First-principles data

HSEsol predicts that TaZn$_3$ in I4/mmm has a lowest zone-center optical phonon frequency (negative if imaginary) of 83.07 cm^-1.
PBEsol predicts that Sc2S3 in Fddd (at 1 GPa) (remark: doubtful) has an electron effective mass of 0.39 m_0.
vdW-DF predicts that Co2Pd8Ga in C2/m has a DOS near E$_F$ (about ±0.4 eV) of 1.004 states/eV per atom, a spin polarisation in the vicinity of the Fermi level of -51.96 % and a largest local magnetic moment (spin contribution) of 1.991 μB.
r²SCAN predicts that Ga$_2$SbP in Pmc2$_1$ (in the unit cell of Ga$_2$AsP) has a bulk modulus of 112 GPa.
PBEsol gives Pd$_5$Ag$_2$Cu$_2$Sn$_3$ in Imm2 (-2.4% axial strain in the [001] direction) a calculated energy band gap of 0.00 eV.
When In2O3 (bixbyite, Ia-3) at ambient pressure is measured, the band gap is 2.9 eV. r²SCAN gives In$_2$O$_3$ in C2/m (at 8 GPa) a calculated energy band gap of 1.43 eV.
MACE-MPA-0 (machine-learned potential) gives HfCuIr$_2$Co$_2$Al$_2$ in P$\bar{4}$m2 an elastic stiffness constant C$_{44}$ of 108.8 GPa, a ν$_H$ of 0.330, a polycrystalline longitudinal sound velocity of 5.019 km/s, a transverse elastic wave velocity in the polycrystal of 2.529 km/s and an elastic Debye temperature θ$_D$ of 352.3 K.
B3LYP gives Mg$_2$C$_3$ in Pnnm (at 12 GPa) a calculated minimum vertical band gap of 4.019 eV and a median optical transition energy E$_{med}$ of 6.477 eV.
r²SCAN gives Rb$_2$NbI$_6$ in Fm$\bar{3}$m a DOS near E$_F$ (about ±0.2 eV) of 1.068 states/eV per atom, a Hill shear modulus of 5.70 GPa, a Hill-averaged Young's modulus of 14.74 GPa, an elastic stiffness constant C$_{11}$ of 16.54 GPa, an elastic stiffness constant C$_{12}$ of 9.62 GPa and an elastic stiffness constant C$_{44}$ of 7.95 GPa.
GLLB-SC gives SiSSe in P2$_1$/c (+2% axial strain in the [001] direction) an electron effective mass of 0.78 m_0.
WC gives Cs6OSe2 in P-3m1 a calculated minimum vertical band gap of 1.858 eV.
LDA gives Nb$_4$Zn$_3$ in P6/mmm (in the unit cell of Nb$_4$Al$_3$) (remark: doubtful) a DOS near E$_F$ (about ±0.2 eV) of 0.667 states/eV per atom.